Calculations on Sb₁₆Te₃ (R3̄m) with r2SCAN+rVV10 yield a computed bandgap energy of 0.00 eV.
With r2SCANh, we obtain for PdAu8Sc7S16 (C2/m) a computed bandgap energy of 0.86 eV.